Simulation summary

| Compound | Symmetry | Method | Result |
|---|---|---|---|
| C16H14N2OS2 | C2, monoclinic | r2SCAN+rVV10 shifted to the HSE06 gap | static index of refraction (electronic only) 1.92; high-frequency dielectric constant 3.68; refractive index at 589 nm 2.14; long-wavelength birefringence 0.303; Δn at 589 nm 0.668; ν_d 2.6 |
| intermetallic Zr2Ir3Pt3 | Pmmm, orthorhombic | r2SCAN | average interband dielectric loss factor ε″ over the 800–2500 nm band 27 |
| manganese iron fluoride (MnFeF5) | C2/c, monoclinic | r2SCAN+U | C11 187 GPa; C12 22.3 GPa; C13 63.6 GPa; C22 154 GPa; C23 55.3 GPa; C33 129 GPa |
| barium iron rhodium oxide (Ba4FeRh2O9) | P321, trigonal | r2SCAN+U | μ_0M_s 0.096 T |
| Fr2PBr5 | I4mm, tetragonal | r2SCAN+rVV10 | m_e* in the ab plane 0.64 m_0; electron effective mass along the c axis 1.2 m_0 |
| intermetallic Mg5Au3 | P63/mcm, hexagonal | r2SCAN | absorption cross section per particle volume (C_abs/V) for a small sphere immersed in water, 400 to 700 nm 13 μm²/μm³; absorption cross section per particle volume (C_abs/V) for a small sphere immersed in water, 700 to 1350 nm 1.9 μm²/μm³ |
| lanthanum copper gold germanide (La2Cu4AuGe3) | P-4m2, tetragonal | r2SCAN | 5d-projected electron count per La site in the occupied bands 2.2; normalized first moment of the occupied La 5d projected density of states about E_F -2.67 eV; 4f-projected electron count per La site in the occupied bands 0.2; normalized first moment of the occupied La 4f projected density of states about E_F -1.95 eV; 3d-projected electron count per Cu site in the occupied bands 9.7; normalized first moment of the occupied Cu 3d projected density of states about E_F -3.26 eV |
| intermetallic Ti2Co2Pd | P4/mbm, tetragonal | r2SCAN | imaginary part of the interband dielectric function at 0.5 eV 90; imaginary part of the interband dielectric function at 0.75 eV 55; imaginary part of the interband dielectric function at 1 eV 45; imaginary part of the interband dielectric function at 1.25 eV 36; imaginary part of the interband dielectric function at 1.5 eV 30; imaginary part of the interband dielectric function at 2 eV 25 |